First-principles data

[r²SCAN+rVV10//rev-vdW-DF2] surface dissociation step AlClI2* + * → AlI2* + Cl* on Al/Ni-terminated NiAl(110) (remark: the same calculation in rev-vdW-DF2 missed its lab check; a pose with a barely broken bond is lower): ETS − EIS, with the adsorbed reactant as initial state = 0.46 eV
[HSE06] 2H-MoSe2 (P63/mmc), interstitial Ru, with the pure elements as reservoirs (remark: a lower state may be missing; a hybrid suits this metal reservoir poorly; not checked against measurements): defect formation energy of the -2 charge state for EF at the valence band edge = 5.26 eV
[r²SCAN + transition-state theory] O-site vacancy in amorphous quaternary In–Ga–Zn–O, In:Ga:Zn = 2:3:1, 174-atom sample no. 3 (remark: a learned potential made the glass; not checked against measurements): Ea(D) of the defect (q = +2, 100–400 °C) = 1.33 eV, base-10 logarithm of the diffusivity prefactor D0 in cm²/s in the +2 charge state, 100–400 °C = -2.6
[PBE0-D3(BJ)/SMD//B3LYP-D4 with 12 explicit outer waters] ionization of [V(H2O)6]²⁺ in water to H⁺ and the conjugate base [V(OH)(H2O)5]⁺ (remark: the same calculation in ωB97M-V/SMD missed its lab check; the method's mean absolute error on like measurements is 2.2 log units): pKa (25 °C) = 6.5
[HSE06 ΔSCF on r²SCAN+rVV10 geometries] amorphous Al2O3 surface at a coverage of 7.2 OH per nm², Ti atom (bonded to 4 O, and to O of the surface) of intact adsorbed Ti(OMe)4, coverage 0.90 per nm² (remark: not checked against measurements; one small patch, and a learned potential made the glass; the surface is metastable, as it has a lower form; less sure, as electrons probably drifted into a level that the hole pulls down; less sure for a transition metal in a compound): core-level Ti 2p3/2 binding-energy shift (relative to Ti bonded to 4 O in gaseous Ti(OMe)4) = 0.42 eV
[rev-vdW-DF2//r²SCAN+rVV10] amorphous SiO2 with 4.1 OH per nm², reaction O-[C4H12NSi]* + Hf(OtBu)4 → O-Hf(OtBu)3* + [C4H12NSi]OtBu (Hf(OtBu)4 = tetrakis(tert-butoxo)hafnium) at a full inhibitor layer of bis(dimethylamino)dimethylsilane (bound by SiMe2(NMe2)2 + H* → SiC4H12N* + C2H7N; 2.1 per nm²), 1.45 nm² cell (remark: not checked against measurements; crowded by its periodic images; one patch of a glass that a learned potential made; the slab has a lower form): activation energy Ea referenced to the adsorbed state = 3.22 eV
[RPBE at r²SCAN's lattice] monoclinic hafnia (P21/c, No. 14), Ta(Hf)–C(O), charge -2, at a 4-fold site of O, C1 symmetry: length of the defect's C-Ta bond = 2.014 Å
[RPBE//rev-vdW-DF2] reaction PhEt* + O* → cyclo[C(CHCH3)CHCHCHCHCH]* + OH* on Ru(0001), PhEt: ethylbenzene (remark: a lower path, on which other bonds change too, may exist): ΔE‡ from the separately adsorbed reactants = 1.44 eV
[LAK on r²SCAN geometries] non-crystalline Ga-Zn oxide of metal composition Ga:Zn = 5:1, O atom (bonded to 2 Ga at 1.77 to 1.79 Å), defect-free, quenched sample 2 (remark: such values missed their lab check; a learned potential made the glass): ¹⁷O QCC (C_Q) = -4.73 MHz
[r²SCAN+rVV10 on rev-vdW-DF2 geometries] bare Cu(100), ordered monolayer of the carboxylic acid C19H38O2 (R-COOH → RCOO* + ½ H2, R = octadecyl), 5.26 molecules per nm², 2 per cell (remark: not checked against measurements): ΔE_rxn per molecule (vs uncoated surface + gas, negative if favourable) = -2.72 eV, work function of the bare surface = 4.66 eV
[harmonic transition-state theory on r²SCAN+rVV10//rev-vdW-DF2] *CH2N → *CH2 + *N over Mo(111) (remark: the same calculation in rev-vdW-DF2 missed its lab check on barriers): log10 of the rate constant of the forward reaction in s⁻¹ at 200 °C = 6.1, log10 of the rate constant of the forward reaction in s⁻¹ at 300 °C = 7.4, log10 of the rate constant of the forward reaction in s⁻¹ at 400 °C = 8.3, common logarithm of the rate constant of the back reaction in s⁻¹ per site, at 300 °C and unit coverages = 1.3
[PBE0-D3(BJ)//ωB97X-D3(BJ)] the gas-phase dissociative ionization e⁻ + V(OiPr)2 → V(OiPr) + OiPr⁺ (rearranged) + 2 e⁻ (remark: not checked against measurements): 0 K thermochemical threshold energy = 10.34 eV
[harmonic transition-state theory on RPBE//rev-vdW-DF2] decomposition AlFI* → AlI* + F* over Al-terminated γ-TiAl(110): log10 of the rate constant of the forward reaction in s⁻¹ at 200 °C = 7.8, log10 of the rate constant of the forward reaction in s⁻¹ at 300 °C = 8.7, log10 of the rate constant of the forward reaction in s⁻¹ at 400 °C = 9.4, common logarithm of the rate constant of the back reaction in s⁻¹ per site, at 300 °C and unit coverages = 11.5
[r2SCAN] a-In–Ga–Zn–O with cation ratio In:Ga:Zn = 2:2:1, O atom (bonded to 2 In and 1 Zn; 3.06 Å from the defect) at interstitial H (charge -1; as H on metal; nearest metals Zn at 1.6 Å, In at 2.3 Å, In at 2.6 Å, Ga at 3.4 Å and In at 3.6 Å) (remark: such values missed their lab check; a learned potential made the glass; usually not the lowest form at this charge): ¹⁷O QCC (C_Q) = 3.77 MHz, EFG asymmetry parameter η = 0.46
[r²SCAN+rVV10] Si(001)-(2×1), bare except at the reaction site, reaction SH* → S* + H* (decomposition of an adsorbed fragment; the group's H moves to a surface Si atom that is two bonds from its site, and its S atom bonds to a surface Si atom that is two bonds from its site) at the two atoms of one dimer (Si-SH and Si-H), 2.36 nm² cell: zero-point-energy correction to the energy barrier from the initial state of the path = -0.08 eV
[a collision-limit estimate on ωB97M(2)//PBE0-D3(BJ)] gas-phase reaction TiCl3(OEt) → TiCl3 + OEt (remark: not checked against measurements): log₁₀ of the upper-bound high-pressure-limit rate coefficient in s⁻¹ at 200 °C = -25.6, log₁₀ of the upper-bound high-pressure-limit rate coefficient in s⁻¹ at 300 °C = -17.7, log₁₀ of the upper-bound high-pressure-limit rate coefficient in s⁻¹ at 400 °C = -12.2
[PBEsol] wz-AlN with Sc on 33.3% of all cation sites, added plane by plane to adjacent (0001) layers, stress-free, Al32Sc16N48 cell: cell parameter a = 3.236 Å, cell parameter c = 5.127 Å
[LDA] a (111) superlattice of perovskite SrTiO3 and SrHfO3, 3 and 1 cation planes in turn, stress-free, space group P-1, pseudocubic axes a ≤ b ≤ c, single domain at 0 K and fixed strain (remark: the same calculation in r2SCAN+rVV10 missed its lab check; omits the quantum motion that keeps real SrTiO3 non-polar): out-of-plane dielectric constant between fields of ±1 MV/cm = 96.1, induced polarization perpendicular to the layers at E = 1 MV/cm = 8.42 μC cm⁻², dielectric energy density under a field of 1 MV/cm applied normal to the layers = 4.14 J/cm³
[r²SCAN + Boltzmann transport with a constant mean free path] cubic antiperovskite Ca3AuN, r2SCAN structure (remark: not checked against measurements): transverse Lorentz-force magnetoresistance Δρ/ρ (mean over three axes, B × MFP = 100 T nm) = 0.83 %, transverse Lorentz-force magnetoresistance Δρ/ρ (mean over three axes, B × MFP = 1000 T nm) = 32 %, orbital contribution to the longitudinal magnetoresistance at Bλ = 100 T nm, averaged over x, y and z = 0.21 %, orbital contribution to the longitudinal magnetoresistance at Bλ = 1000 T nm, averaged over x, y and z = 4.7 %
[r²SCAN-D4//ωB97X-D3(BJ)] gaseous nPrCOOH, name: butyric acid (remark: this method's mean absolute error is over its lab check's limit): VIE = 10.12 eV
[r²SCAN+rVV10] non-crystalline Si3N4 with 4.3 surface NH2 and 4.3 surface NH per square nanometer, inhibitor layer of ethanol (bound by EtOH → C2H5O* + H*, opening a bond of the surface), 1.16 nm² cell, 0.9 molecules per nm² (remark: one patch of a glass that a learned potential made; sensitive to the site; the slab has a lower form; this layer may not form): highest occupied Kohn-Sham eigenvalue of the slab, measured from the vacuum level = -4.62 eV, conduction-band edge of the slab with respect to the vacuum level = -0.74 eV
[ωB97M-V/C-PCM//B3LYP-D4] reaction of Si(NH2)3(N(SiH3)2) with CH3COOH in water to give Si(NH2)3(OC(O)(CH3)) and SiH3(NHSiH3), undissociated molecules at 1 mol/L in pure water, no explicit solvent (remark: checked against only a few measurements): G(products) − G(reactants) at 25 °C = -28.6 kJ mol⁻¹
[ωB97M-V/SMD//B3LYP-D4] third transition state in the aqueous cleavage of the Ge-H bond of GeH(GeH3)2-H (a cluster model of germanium) by water (helped by ethylenediamine), 3 further explicit waters, etchant at 1 mol/L, associative path; at this point: H transfer: charge of the central Ge in Knizia's intrinsic atomic orbital scheme = 0.57 e, intrinsic atomic orbital (IAO) charge of the departing hydrogen = -0.45 e
[RPBE] Cl substituting for Si at the Σ5 (310)[001] symmetric tilt grain boundary in fluorite CoSi2, 1.12 solute atoms per nm² (remark: not checked against measurements; a lower structure may exist): minimum E_seg with respect to an equivalent bulk CoSi2 site (negative if bound) = -1.97 eV
[r2SCAN] amorphous In-Ga-Zn oxide (In:Ga:Zn = 1:3:2), Ga atom (bonded to 5 O; to 6 O without the defect; 3.88 Å from the defect) at interstitial H (charge -1; as H on metal; nearest metals In at 1.8 Å, Zn at 2.0 Å, In at 2.8 Å, Ga at 2.9 Å and Zn at 3.2 Å) (remark: not checked against measurements; a learned potential made the glass; usually not the lowest form at this charge; without the cell's charged background, about 0.2 eV higher per unit of positive charge; with the core hole its sign may differ): Ga 1s binding energy shift without final-state effects, relative to the Ga average in the defect-free film = -0.45 eV, initial-state Ga 1s core-level shift (CLS) from the same atom's binding energy in the pristine structure = 0.00 eV
[r²SCAN+rVV10//rev-vdW-DF2] solid Co(C5Me5)(cod), molecular crystal, space group P21/c, 4 formula units per primitive cell (remark: the same calculation in rev-vdW-DF2 missed its lab check on differences between like compounds): static sublimation energy without vibrational contributions = 115.8 kJ mol⁻¹, enthalpy of sublimation at 298 K, estimated as the static sublimation energy minus 2RT = 110.8 kJ mol⁻¹
[r2SCAN] InGaZnO4 (P2/m), Al on Ga's site next to N on O's site, Ga and Zn ordered in rows, charge +2, C1 but nearly Cs symmetry, local vibrational mode: the 2nd highest of 4 found about its light atoms (remark: its lab check passed, but had no case like this; the defect has a further local mode, which wasn't calculated): harmonic wavenumber = 796 1/cm
[ωB97M-V/SMD//B3LYP-D4] the transition state in the aqueous cleavage of the Ga-O bond of GaF2(H2O)-OGa(OH)2(H2O) (a cluster model of Ga2O3) by OH⁻, 3 further explicit waters, etchant at 1 mol/L, hydrolysis; at this point: Ga-O breaks: Ga-O WBO (bond to leaving group) = 0.11, charge of the central Ga in Knizia's intrinsic atomic orbital scheme = 1.40 e, intrinsic atomic orbital (IAO) charge of the departing oxygen = -0.84 e
[harmonic transition-state theory on optB88-vdW//rev-vdW-DF2] reaction Hacac* → acac* + H* on Si-terminated MnP-type RhSi(011) (axes b < a < c), Hacac: acetylacetone (enol), acac: acetylacetonate (remark: the same calculation in rev-vdW-DF2 missed its lab check on barriers; the barrier may be too low, as DFT didn't follow the whole path): log10 of the rate constant of the forward reaction in s⁻¹ at 200 °C = 8.1, log10 of the rate constant of the forward reaction in s⁻¹ at 300 °C = 8.9, log10 of the rate constant of the forward reaction in s⁻¹ at 400 °C = 9.4, common logarithm of the rate constant of the back reaction in s⁻¹ per site, at 300 °C and unit coverages = 5.3, log10 of the reaction probability per gas-surface collision at 300 °C = 0.0
[transition-state theory on PBE0-D3(BJ)] gas-phase reaction Ta(NMe2)5 + H2S → Ta(NMe2)4(SH) + HNMe2 (remark: not checked against measurements; the barrier from the reactants' complex may be much higher): log10 of the pseudo-first-order rate coefficient (s⁻¹) at 200 °C under 100 Pa of the co-reactant = 0.6, log10 of the pseudo-first-order rate coefficient (s⁻¹) at 300 °C under 100 Pa of the co-reactant = 0.8, log10 of the pseudo-first-order rate coefficient (s⁻¹) at 400 °C under 100 Pa of the co-reactant = 0.9
[CCSD(T)//ωB97X-D3(BJ)] gaseous Rh(OMe), name: methoxorhodium (remark: not checked against measurements; a ground state's spin is unsure): electron affinity (adiabatic) = 1.12 eV
[LDA] zinc and zirconium co-doped GaN, rocksalt phase, at 8.33% and 8.33% of the cation sites, respectively, stress-free, one quasi-random Ga40Zn4Zr4N48 cell (remark: not checked against measurements): cell parameter a = 4.233 Å